Simulation summary

We ran r2SCAN+rVV10 on a (11-20)-oriented FeRaLiF6 surface (P312) (film thickness 5.3 Å) (remark: doubtful: it includes the strain energy of another functional's geometry) and found that its surface energy is 0.48 J/m^2.